{"compound": "LuSeCl", "space_group": "F4̄3m", "method": "SevenNet-0+D3(BJ) (machine-learned potential)", "elastic stiffness c11 [GPa]": 159.8, "elastic stiffness c12 [GPa]": 31.05, "elastic stiffness c44 [GPa]": -0.12}
{"compound": "Ca₄Po₃Te", "space_group": "Pm3̄m", "system": "+1.2% equibiaxial strain in (001)", "method": "DFT (r2SCAN)", "mean atomic volume [Å3/atom]": 35.0}
{"compound": "Sr₂CaTe₃", "space_group": "P3̄m1", "method": "DFT (LDA)", "remark": "doubtful: it includes the strain energy of another functional's geometry", "E_form [eV/atom]": -1.72}
{"compound": "HgMgSe₂", "space_group": "Pmc2₁", "system": "+3.6% biaxial strain parallel to (001), zero out-of-plane strain", "method": "vdW-DF3-opt1", "E_strain [meV per atom]": 22.15, "mean in-plane stress σ_∥ (positive = tensile) [GPa]": 3.352}
{"compound": "ZrAuAl", "space_group": "P6₃/mmc", "method": "PET-OMAD-S (machine-learned potential)", "remark": "without LO-TO splitting", "highest Γ-point phonon frequency [cm-1]": 323}
{"compound": "CaZrGeO₅", "space_group": "C2/c", "system": "-0.8% equibiaxial strain in (001)", "method": "CHGNet 0.3.0 (machine-learned potential)", "E_strain [meV per atom]": 0.909, "mean in-plane stress σ_∥ (positive = tensile) [GPa]": -1.316}
{"compound": "Sr₂WMoO₈", "space_group": "I4̄", "method": "hybrid DFT (HSE06)", "largest normal-mode wavenumber at the simulation cell's Brillouin-zone center [cm-1]": 956.7}
{"compound": "LiLaTe₂", "space_group": "R3̄m", "method": "PBEsol+D3", "mean atomic volume [Å3/atom]": 29.6}
{"compound": "Ti₆Mn₃TlCd₂", "space_group": "Cmmm", "method": "hybrid DFT (HSE06)", "lowest zone-centre optic mode frequency (negative when imaginary) [cm-1]": 83.18}
{"compound": "Fr2NaGaF6", "space_group": "Fm-3m", "system": "on the lattice of Fr2NaInF6", "method": "hybrid DFT (HSE06)", "theoretical minimum direct band gap [eV]": 7.553}
{"compound": "NbCr2C2", "space_group": "R-3m", "method": "SevenNet-l3i5 (machine-learned potential)", "lowest zone-centre optic mode frequency (negative when imaginary) [cm-1]": 142.9}
{"compound": "LaTaN₂O", "space_group": "Ima2", "method": "DFT-PBEsol", "remark": "without LO-TO splitting", "highest Γ-point phonon frequency [cm-1]": 897}
{"compound": "HZnOF", "space_group": "Pnma", "system": "under +1.5% shear between [100] and [010]", "method": "optPBE-vdW", "theoretical minimum direct band gap [eV]": 2.662}
{"compound": "wolframite-type NiMoO₄", "space_group": "P2/c", "system": "-2% equibiaxial strain in (010)", "method": "DFT (r2SCAN)", "remark": "not the ground state", "lowest zone-centre optic mode frequency (negative when imaginary) [cm-1]": 114.0}
{"compound": "ZnHg₃Se₄", "space_group": "P4̄3m", "method": "hybrid DFT (HSE06)", "remark": "doubtful: it includes the strain energy of another functional's geometry", "excess enthalpy over a mechanical mixture of F4̄3m ZnSe and F4̄3m HgSe [meV per atom]": 11.40}
{"compound": "Ta₃MoC₄", "space_group": "Pmmm", "method": "DFT (r2SCAN)", "average DOS within approximately ±0.2 eV of the Fermi level [states/eV per atom]": 0.384}